First-principles data

InAlNSb in R3m, rhombohedral, neutral In vacancy defect (VIn), 28-atom cell, μ$_{i}$ = μ$_{i}$(pure element) by PBEsol -> ΔE$_{f}$ 0.99 eV
ZnAg3 in Cmmm, neutral N interstitial, 32-atom cell, Zn-rich by SevenNet-l3i5 (machine-learned potential) -> ΔE$_{f}$ 1.98 eV
rock-salt GaN, neutral O at an interstitial site (O$_\text{i}$), supercell size: 32 atoms, chemical potential limit: Ga-rich by MACE-MPA-0 (machine-learned potential) -> ΔE$_{f}$ 1.04 eV
alpha-Ge$_{3}$N$_{4}$, neutral N vacancy defect (VN) (site 4 of 4), supercell size: 28 atoms, chemical potential limit: N-rich by PBE+D3(BJ) (remark: doubtful: it includes the strain energy of another functional's geometry) -> ΔE$_{f}$ 2.65 eV
C in Fd$\bar{3}$m, cubic, neutral native C interstitial (C$_\text{i}$), 54-atom cell, μ$_{i}$ = μ$_{i}$(pure element) by AIREBO (force field) -> ΔE$_{f}$ 12.20 eV
cubic ZnIn2S4 in Fd-3m, neutral S vacancy, 28-atom cell, from the pure elements by PBE -> ΔE$_{f}$ 2.16 eV
InGa3Al2N6 in P3m1, neutral Ga vacancy (site 2 of 3), 36-atom cell, from the pure elements by r²SCAN (remark: doubtful: it includes the strain energy of another functional's geometry) -> ΔE$_{f}$ 7.15 eV
herzenbergite (SnS), neutral H at an interstitial site (H$_\text{i}$), supercell size: 32 atoms, chemical potential limit: S-rich by PET-OMat-S (machine-learned potential) (remark: doubtful: it includes the strain energy of another functional's geometry) -> ΔE$_{f}$ 0.79 eV
SnSi4C5 in Cm, neutral Si vacancy (site 1 of 4), 30-atom cell, from the pure elements by PBEsol -> ΔE$_{f}$ 8.12 eV
Si$_{3}$Ge$_{5}$ in P$\bar{4}$3m, cubic, neutral native Ge interstitial (Ge$_\text{i}$), supercell size: 32 atoms, chemical potential limit: Si-rich by r²SCAN -> ΔE$_{f}$ 4.56 eV
zinc-blende ScN, neutral N vacancy defect (VN), supercell size: 32 atoms, chemical potential limit: N-rich by PBEsol -> ΔE$_{f}$ 4.22 eV
CdSe in Fm$\bar{3}$m, cubic, neutral H at an interstitial site (H$_\text{i}$), supercell size: 32 atoms, chemical potential limit: Cd-rich by PET-OMAD-S (machine-learned potential) -> ΔE$_{f}$ 0.80 eV
Na$_{3}$BN$_{2}$ in P2$_{1}$/c, monoclinic, neutral B vacancy defect (VB), 24-atom cell, μ$_{i}$ = μ$_{i}$(pure element) by MACE-MPA-0+D3(BJ) (machine-learned potential) -> ΔE$_{f}$ 4.47 eV
Mg2AlIn in P2/m, neutral Al-on-Mg antisite (next to 4 Al, 2 In and 6 Mg), 32-atom cell, from the pure elements by PBEsol -> ΔE$_{f}$ 0.26 eV
ZrSiS in P4/nmm, tetragonal, neutral Si vacancy defect (VSi), 24-atom cell, μ$_{i}$ = μ$_{i}$(pure element) by PBE (remark: doubtful: it includes the strain energy of another functional's geometry) -> ΔE$_{f}$ 1.95 eV
InGa$_{4}$AlP$_{6}$ in P1, triclinic, neutral antisite Ga on the P sublattice (GaP) (site 2 of 6), 24-atom cell, μ$_{i}$ = μ$_{i}$(pure element) by PBE (remark: doubtful: it includes the strain energy of another functional's geometry) -> ΔE$_{f}$ 2.74 eV
In$_{3}$PAsSb in Cm, monoclinic, neutral In vacancy defect (VIn) (next to 2 As, 1 P and 1 Sb), 36-atom cell, μ$_{i}$ = μ$_{i}$(pure element) by PBEsol (remark: doubtful) -> ΔE$_{f}$ 2.87 eV
Bi$_{5}$SbTe$_{9}$, neutral antisite Bi on the Te sublattice (BiTe) (site 7 of 9) in a sheet, 30-atom cell, μ$_{i}$ = μ$_{i}$(pure element) by LAK (remark: doubtful: it includes the strain energy of another functional's geometry) -> ΔE$_{f}$ 1.14 eV
C40 CrSi$_{2}$, neutral Cr vacancy defect (VCr), supercell size: 27 atoms, chemical potential limit: Si-rich by RPBE (remark: doubtful: it includes the strain energy of another functional's geometry) -> ΔE$_{f}$ 1.69 eV
B1 BaSe, neutral H at an interstitial site (H$_\text{i}$), supercell size: 32 atoms, chemical potential limit: Se-rich by PBEsol -> ΔE$_{f}$ 1.55 eV
HfTa$_{3}$C$_{4}$ in Pm$\bar{3}$m, cubic, neutral C vacancy defect (VC) (next to 2 Hf and 4 Ta), 32-atom cell, μ$_{i}$ = μ$_{i}$(pure element) by PBEsol (remark: doubtful: it includes the strain energy of another functional's geometry) -> ΔE$_{f}$ 1.02 eV
BaZrO$_{3}$ in I4/mcm, tetragonal, neutral Ba vacancy defect (VBa), 30-atom cell, μ$_{i}$ = μ$_{i}$(pure element) by SevenNet-0 (machine-learned potential) -> ΔE$_{f}$ 8.13 eV
Ba$_{2}$HfO$_{4}$ in I4/mmm, tetragonal, neutral Cu at an interstitial site (Cu$_\text{i}$), 35-atom cell, μ$_{i}$ = μ$_{i}$(pure element) by MACE-MPA-0 (machine-learned potential) -> ΔE$_{f}$ 3.00 eV
MgAg2Cd in Fm-3m, neutral Cd-on-Mg antisite, 32-atom cell, from the pure elements by rev-vdW-DF2 (remark: doubtful: it includes the strain energy of another functional's geometry) -> ΔE$_{f}$ 0.50 eV